Computed values

| crystal | symmetry | system | theory | remark | result |
|---|---|---|---|---|---|
| PbSnSe2 | R-3m | (11-20) surface, t_film = 8.7 Å | LDA | - | theoretical band gap 0.79 eV |
| α-BiFeO3 | - | V_Bi^{0} center, 40-atom simulation cell | GGA-PBEsol | - | net spin magnetisation per cell 1 μB; maximum site-projected spin moment 3.348 μB |
| Sn2CGe | R3m | V_Ge^{0} center, 28-atom simulation cell | GGA-PBEsol | - | mean radial displacement of the defect's first coordination shell (positive outward) -0.375 Å; largest host-atom relaxation distance 0.450 Å |
| Zr2SSe2Te | P3m1 | Ta_Zr center (6-fold site), substituted fraction x = 1/8 | HSEsol | doubtful | net spin magnetisation per cell 0.499 μB; maximum site-projected spin moment 0.075 μB |
| ordered Hf0.5Zr0.5O2 | Pmmn | - | PET-OMat-S (machine-learned potential) | - | average volume per atom 11.4 Å³ per atom |
| MgZnBrCl3 | - | two-dimensional crystal | GGA-PBEsol | - | ΔE_mix vs. isostructural 2D MgZnBr4 and 2D MgZnCl4 -2.108 meV atom⁻¹ |
| Ni3Cd2Sn2 | C2/m | - | MACE-MPA-0 (machine-learned potential) | without LO-TO splitting | highest-frequency Γ mode without LO–TO splitting 220 1/cm |
| β-cristobalite SiO2 | I-42d | V_Si^{0} center, 24-atom cell, O-rich growth conditions | GGA-PBEsol | - | energy of formation 8.01 eV |